First-principles data

When an In atom (bonded to 5 O at 2.07 to 2.21 Å) in amorphous In-Ga oxide (In:Ga = 1:1) (defect-free, quenched sample 7) is calculated with r²SCAN with semicore states (remark: such values missed their lab check, which had only other elements; a learned potential made the glass), the quadrupole coupling C_Q of ¹¹⁵In is 199 MHz.

When an O vacancy holding one H in amorphous In-W oxide (In:W = 5:1) (Fermi level at the conduction band minimum, against ½O2 and ½H2) is calculated with HISS (remark: a learned potential made the glass; not checked against measurements; single trapped electrons weren't searched, and may be lower in hybrids), the standard deviation over sites of the formation energy (charge +1) is 0.43 eV.

We ran transition-state theory on r²SCAN+rVV10 on the reaction Si-O + H2S → Si-SH + H-O of one molecule with one Si-O bond in organosilicate glass (SiCOH) with 25% of the bridging O atoms replaced by CH2 (Si32C16O48H32 supercell) (site selected for a low-lying product state, Si–O distance 1.62 Å, first shell of 4 O for the attacked Si and 2 Si for the leaving O, Si–O–Si = 131°) (remark: not checked against measurements; the glass is a bond-switching model; may be several orders of magnitude too high; no tunnelling or back reaction) and found that its log10 of the rate constant in s⁻¹ (once the molecule is beside the bond, 25 °C) is -36.2 and its log10 of the rate per bond in s⁻¹ (in equilibrium with the gas at 1 bar, 25 °C) is -36.8.

When the second transition state in the aqueous cleavage of the Si-N bond of Si(NH2)3-NH2 (a cluster model of silicon nitride) by water (1 further explicit water, in pure water, associative path; at this point: Si-N breaks) is calculated with B3LYP-D4/C-PCM, the Si-N distance (bond to the leaving group) is 2.627 Å and the magnitude of the imaginary frequency is 99 cm-1.

When a Se–Pt defect pair (SeSi–PtSi) in silicon (lowest-energy configuration for each charge state) is calculated with HSE06, the transition level above the valence band top at a hydrostatic volume change of -1.5% (+2/+1) is 0.301 eV, the transition level above the valence band top at a hydrostatic volume change of +1.5% (+2/+1) is 0.306 eV, the transition level above the valence band top at -2% biaxial strain in the (001) plane in the most favourable orientation (+2/+1) is 0.128 eV, the transition level above the valence band top at +2% biaxial strain in the (001) plane in the most favourable orientation (+2/+1) is 0.053 eV, the transition level above the valence band top at -1% strain under uniaxial stress along [110] in the most favourable orientation (+2/+1) is 0.197 eV and the transition level above the valence band top at +1% strain under uniaxial stress along [110] in the most favourable orientation (+2/+1) is 0.280 eV.

When the reaction Mn(NH2)* + Cl* → Mn vacancy + MnCl(NH2)(g) at a top Mn atom (originally bonded to 5 Cl) on MnCl2(10-14) (1.58 nm² cell) is calculated with RPBE//r²SCAN+rVV10 (remark: not checked against measurements), the desorption energy of the etch product is 1.44 eV.

When the etch step (*Ge)GeF3 + Br2(g) → *GeBr + GeBrF3(g) (Br2 breaking the last Ge-Ge back bond; once the site has reacted with 2 F2) on Ge(110) with one F on each top Ge atom (1.36 nm² supercell) is calculated with rev-vdW-DF2//r²SCAN+rVV10 (remark: not checked against measurements), the reaction energy (from the separated reactants to the separated products) is -2.08 eV.

When Hf-site Co (CoHf) in hafnon (hafnium orthosilicate) (lowest-energy configuration for each charge state) is calculated with HSE06 (remark: not checked against measurements), the relaxation volume (charge 0) is -3.1 Å³.

We ran B3LYP-D4/C-PCM on the second intermediate formed when the Si–N bond of the silicon nitride cluster model SiF3–NHSiH3 is cleaved by acid hydrolysis with H3O⁺ in water (6 further explicit waters, etchant at 1 mol/L, associative path; at this point: adduct) and found that its Si-N distance (bond to the leaving group) is 1.736 Å, its Si-O distance (new bond) is 1.690 Å and its angle between the new bond and the bond to the leaving group is 125 degrees.

When HBr adsorbed on bare Ag(111) (coverage 0.87 per nm², intact) is calculated with rev-vdW-DF2 (remark: the same calculation in r2SCAN+rVV10 missed its lab check), the adsorption energy (negative if bound) is -0.22 eV.

We ran RPBE on rescaled r²SCAN geometries on a free-standing 0.42 nm thick (110) film of OsSi (Pm-3m) (2 atomic layers, 300 K, current along [1-10]) (remark: not checked against measurements) and found that its ballistic conductance per width is 6.89 G₀/nm, its ballistic conductance per cross-sectional area is 1.27 ×10¹⁵ S/m², its ratio to the bulk's ballistic conductance per area is 2.64 and its ratio to the bulk's conductivity (at the same constant relaxation time) is 1.19.

We ran r²SCAN on r²SCAN+rVV10 geometries on a C atom (bonded to 4 C) of intact adsorbed dicobalt hexacarbonyl tert-butylacetylene on hydroxylated monoclinic ZrO2(-111), with 4.5 bridging OH per nm² (coverage 0.75 per nm²) (remark: at best metastable, as a reacted form is lower; less sure, as electrons probably drifted into a level that the hole pulls down) and found that its Bader charge of C (with the core hole, counting its charge) is -0.98 e and its adsorbate's gain of Bader electrons with the core hole (which overstates the charge transfer) is 0.07.